Simulation summary

CdHgS2 (space group I-42d) was studied in GGA-PBEsol, where its formation energy equals -0.42 eV atom⁻¹.
The Sn_Ga defect in Co1 Ga1 Nb1 Rh1 (space group I4̄m2, tetragonal) (20% Sn substitution) was studied in HSE, where its mean density of states in a window of roughly ±0.4 eV centred on EF equals 0.456 states/eV per atom.
A (010) slab of terbium tantalate (space group C2/c, monoclinic) (5.5 Å thick) was studied in HSE12, where its largest on-site spin moment equals 5.888 μB.
P1 Sc1 Se1 Zr1 (space group R3m, rhombohedral) was studied in SCAN+rVV10, where its mean density of states in a window of roughly ±0.4 eV centred on EF equals 0.313 states/eV per atom.
The Hg_In defect (site 1 of 2) in In2 N8 Sc3 Y3 (space group Pm, monoclinic) (1/4 substitution) was studied in r²SCAN, where its calculated maximum gap around the Fermi energy equals 0.793 eV and its calculated occupied-unoccupied gap equals 0.000 eV.
Within r2SCAN+rVV10, the (010) surface of AgCuNiSn (space group Ama2) (13.4 Å film) is found to have a workfunction of 4.51 eV.
The Cl_N defect (site 2 of 2) in C1 Cr4 N3 Nb4 (space group Amm2, orthorhombic) (1/6 substitution) was studied in GGA-PBEsol, where its mean density of states in a window of roughly ±0.4 eV centred on EF equals 0.465 states/eV per atom.
Within HISS, a (100) slab of stannite-type CuZn₂InS₄ (10.8 Å thick) (remark: doubtful: it includes the strain energy of another functional's geometry) is found to have a specific surface energy of 1.10 J/m².